Simulation summary

* bare tetragonal SrTiO3(001), SrO-ended, etch step *OH + *OH → *O + H2O(g) (H2O forming from OH and a neighbouring OH; once the site has reacted with 2 HBr), 1.21 nm² cell: RPBE//r²SCAN+rVV10 (remark: not checked against measurements; the initial surface may have a lower form; the product is barely a minimum) ΔE_rxn before desorption of the products 0.31 eV
* reaction Mo(CH2CHCH2)(Cp)* → Mo(Cp)* + CH2CHCH2* on Mo(110): RPBE//rev-vdW-DF2 (remark: this method puts whole depositions too far uphill) ΔrE for separately adsorbed species 0.07 eV
* clean (001) surface of C54-TiSi2, reaction Hacac → acac* + H* (by O-H scission; Hacac = acetylacetone (enol)), 1.57 nm² periodic slab model: RPBE//r²SCAN+rVV10 (remark: not checked against measurements; other bonds change too; the slab has a lower form) adsorbed-product state energy with respect to the isolated reactants (with annealing of the surface) -1.30 eV
* bare Ir(111), reaction AlHMe2 → AlMe2* + H* (dissociative adsorption), 1.02 nm² cell: r²SCAN+rVV10 (remark: not checked against measurements) reaction energy for the lowest-energy site found, from separated reactants to product -3.62 eV
* the reaction CFO* → CF* + O* on Rh(211): r²SCAN+rVV10//rev-vdW-DF2 (remark: not checked against measurements; the slab's lower magnetic state isn't used) ΔrE for separately adsorbed species -0.10 eV
* amorphous SiO2 containing one OH for every six silicon atoms (simulated as Si36O75H6), reaction Si-OH + H2 → Si-H + H2O of one molecule with one Si-OH bond, at one typical 1.62 Å bond of the attacked SiO4 unit, leaving O attached to 1 H and 1 Si, its other bond at 124° to this one: r²SCAN on r²SCAN+rVV10 geometries (remark: the same calculation in r2SCAN+rVV10 missed its lab check on reaction energies; the glass is a bond-switching model) E(reacted glass) + E(gas-phase by-product) − E(pristine glass) − E(gas-phase reactant) 1.12 eV
* NH2/NH3-terminated AlN(0001), with NH2 on 3/4 and NH3 on 1/4 of the topmost Al atoms, reaction N-H* + Ru(EtCp)(dmpd) → N-Ru(dmpd)* + EtCpH (Ru(EtCp)(dmpd) = (2,4-dimethylpentadienyl)(ethylcyclopentadienyl)ruthenium), 1.00 nm² periodic slab model: r²SCAN+rVV10 (remark: not checked against measurements; the polar slab has an unscreened field) reaction energy from the separated reactants to the adsorbed products 2.30 eV, E(separated products) − E(separated reactants) 3.75 eV, ΔEr for non-interacting reactants going to non-interacting products, with the surface annealed 0.57 eV, energy of desorption of the volatile product 1.45 eV
* clean Cu(100) surface, reaction MoOCl4 → MoOCl3* + Cl*, 1.01 nm² periodic slab model: optB88-vdW//r²SCAN+rVV10 (remark: not checked against measurements) reaction energy from the separated reactants to the adsorbed products -2.83 eV
* amorphous SiO2 with 4.1 OH per nm², reaction [CHO2]* + HfCp(NMe2)3 → NMe2* + [CHO2]Hf(C5H5)(NMe2)2 (HfCp(NMe2)3 = (cyclopentadienyl)tris(dimethylamido)hafnium) at a full inhibitor layer of HCOOH (bound by HCOOH + OH* → CHO2* + H2O; 4.1 per nm²), less one molecule per cell,, 1.45 nm² cell: rev-vdW-DF2//r²SCAN+rVV10 (remark: not checked against measurements; one patch of a glass that a learned potential made; the separated products may be too high; the slab has a lower form) E(separated products) − E(separated reactants) -0.74 eV
* the reaction Ru(Me-amd)2(CO)2* → Ru(Me-amd)2(CO)* + CO* on Al-terminated RuAl(100), Me-amd: N,N'-dimethylacetamidinate: r²SCAN+rVV10//rev-vdW-DF2 (remark: this method puts whole depositions too far uphill) ΔrE for separately adsorbed species -2.27 eV
* amorphous Al2O3 with 7.2 OH per nm², reaction OH* + OctPO3H2 → C8H18O3P* + H2O (OctPO3H2 = octylphosphonic acid), 2.22 nm² cell: r²SCAN+rVV10 (remark: not checked against measurements; one patch of a glass that a learned potential made; other bonds change too; the path is probably at a poor site; the slab has a lower form) reaction energy from the separated reactants to the adsorbed products -1.76 eV, E(separated products) − E(separated reactants) -1.19 eV, energy of desorption of the volatile product 0.57 eV
* splitting of adsorbed CH3C into adsorbed CH2C and one hydrogen adatom on the silicon-terminated (10-11) plane of hexagonal MoSi2: rev-vdW-DF2 (remark: not checked against measurements) ΔrE for separately adsorbed species -0.16 eV
* amorphous Si3N4 with surface densities of 4.3 NH2 and 4.3 NH per nm², reaction N-H* + HfCp2Cl2 → N-Hf(C5H5)2Cl* + HCl (HfCp2Cl2 = dichlorobis(cyclopentadienyl)hafnium) at a full inhibitor layer of acetic acid (bound by AcOH + NH2* → C2H3O2* + NH3; 4.3 per nm²), less one molecule per cell,, 1.16 nm² periodic slab model: HSE06-D3(BJ)//r²SCAN+rVV10 (remark: not checked against measurements; a spectator ligand has slipped on or left its metal; its edge-sharing tetrahedra may be unusually reactive; one patch of a glass that a learned potential made; the slab has a lower form) reaction energy from the separated reactants to the adsorbed products 1.74 eV
* surface dissociation step Rh(CH2CHCH2)3* + * → Rh(CH2CHCH2)2(CH2CHCH)* + H* on Al/Rh-terminated RhAl(110): r²SCAN+rVV10//rev-vdW-DF2 (remark: this method puts whole depositions too far uphill) ΔrE for separately adsorbed species -1.82 eV
* a-HfO2 with an OH site density of 6.7 sites/nm², reaction O-H* + Hf(NMe2)4 → O-Hf(NMe2)3* + HNMe2 (Hf(NMe2)4 = tetrakis(dimethylamido)hafnium) at a full inhibitor layer of 3-hexyne (bound by hexyne + H* → C6H11*; 2.5 per nm²), 1.19 nm² periodic slab model: r²SCAN+rVV10 (remark: not checked against measurements; a surface atom is drawn up, over an unknown barrier; one patch of a glass that a learned potential made) reaction energy from the separated reactants to the adsorbed products -0.17 eV, E(separated products) − E(separated reactants) 0.34 eV
* reaction Co(Me-amd)* → Co(CH3NC(CH2)NCH3)* + H* on Si-terminated CoSi2(111), Me-amd: N,N'-dimethylacetamidinate: rev-vdW-DF2 (remark: this method puts whole depositions too far uphill) ΔrE for separately adsorbed species 0.83 eV
* reaction Ir(cyclo[CCHCHCHCH])(CO)2* → Ir(CO)2* + cyclo[CCHCHCHCH]* on Si-terminated IrSi(011) (axes b < a < c): rev-vdW-DF2 (remark: this method puts whole depositions too far uphill) ΔrE for separately adsorbed species -0.21 eV
* elementary step COH* + * → CO* + H* on NiSi2(111) with Si termination: r²SCAN+rVV10//rev-vdW-DF2 (remark: not checked against measurements) ΔrE for separately adsorbed species -0.86 eV
* cyclo[C(CC)CCHCHCHCH](ads) + O(ads) → cyclo[C(CC)CCCHCHCH](ads) + OH(ads) on Ru(10-15): rev-vdW-DF2 (remark: not checked against measurements) ΔrE for separately adsorbed species 0.42 eV
* Ge(100)-(2×1), with one H on each dimer atom, reaction Ge-H* + SiMe3(NMe2) → Ge-SiMe3* + HNMe2 (SiMe3(NMe2) = (dimethylamino)trimethylsilane), 1.28 nm² cell: optB88-vdW//r²SCAN+rVV10 (remark: not checked against measurements) reaction energy from the separated reactants to the adsorbed products -0.58 eV, E(separated products) − E(separated reactants) -0.19 eV, energy of desorption of the volatile product 0.39 eV
* amorphous WO3, OH coverage 4.1 nm⁻² (native WOx model), reaction O-H* + Hf(MeCp)2Me2 → O-Hf(MeCp)2Me* + CH4 (Hf(MeCp)2Me2 = dimethylbis(methylcyclopentadienyl)hafnium), 1.46 nm² periodic slab model: HSE06-D3(BJ)//r²SCAN+rVV10 (remark: not checked against measurements; one patch of a glass that a learned potential made) reaction energy from the separated reactants to the adsorbed products -3.13 eV, E(separated products) − E(separated reactants) -2.93 eV, energy of desorption of the volatile product 0.20 eV
* the reaction AlH(N(CH3)2)2* → AlH(N(CH3)2)* + N(CH3)2* on Al-terminated Al3Ti(110): r²SCAN+rVV10//rev-vdW-DF2 (remark: this method puts whole depositions too far uphill) ΔrE for separately adsorbed species 0.26 eV
* Si(111):H with one H per top Si, etch step (*Si)GeBr3 → *SiBr + GeBr2(g) (GeBr2 leaving), in-plane supercell area: 1.15 nm2: HSE06-D3(BJ)//r²SCAN+rVV10 (remark: not checked against measurements) ΔE_rxn before desorption of the products 0.47 eV
* N-transfer step from adsorbed CH3N to the W(110) surface, CH3N* → CH3* + N*: optB88-vdW//rev-vdW-DF2 (remark: not checked against measurements) ΔrE for separately adsorbed species -0.43 eV